With hybrid DFT (HSE06), we obtain for neutral manganese on the cobalt site in Co1 Mn1 V6 (space group No. 123) (32-atom supercell, referenced to the pure elements) (remark: doubtful: it includes the strain energy of another functional's geometry) a formation energy of 1.02 eV.

With DFT (PBEsol), we obtain for a neutral carbon-site vacancy (next to 1 Mo, 3 Ta and 2 V) in C4 Mo1 Ta4 V1 (space group No. 2) (30-atom supercell, referenced to the pure elements) a formation energy of 0.54 eV.

With vdW-DF3-opt1, we obtain for a neutral aluminum-site vacancy (2-fold site) in Al9 Ba1 Pd2 (space group No. 191) (24-atom supercell, referenced to the pure elements) (remark: doubtful: it includes the strain energy of another functional's geometry) a formation energy of 0.28 eV.

With SCAN, we obtain for a neutral native oxygen interstitial in Au1 Na1 O2 (space group No. 11) (32-atom supercell, referenced to the pure elements) (remark: doubtful: it includes the strain energy of another functional's geometry) a formation energy of 0.86 eV.

Calculations on a neutral germanium-site vacancy in Ba1 Ge1 Pd3 (space group No. 74) (30-atom supercell, referenced to the pure elements) with hybrid DFT (HSE06) (remark: doubtful: it includes the strain energy of another functional's geometry) yield a formation energy of 2.52 eV.

Calculations on neutral iridium on the iron site in Fe2 Ir9 Rh1 (space group No. 123) (48-atom supercell, referenced to the pure elements) with r2SCAN+rVV10 (remark: doubtful: it includes the strain energy of another functional's geometry) yield a formation energy of 0.15 eV.

With SCAN+rVV10, we obtain for a neutral tin-site vacancy in Pb1 S1 Se2 Sn2 (space group No. 139) (30-atom supercell, referenced to the pure elements) (remark: doubtful: it includes the strain energy of another functional's geometry) a formation energy of 0.57 eV.

With hybrid DFT (HSE06), we obtain for a neutral gallium-site vacancy (14-fold site) in Ga3 Rh4 Sc1 (space group No. 166) (32-atom supercell, referenced to the pure elements) (remark: doubtful: it includes the strain energy of another functional's geometry) a formation energy of 2.36 eV.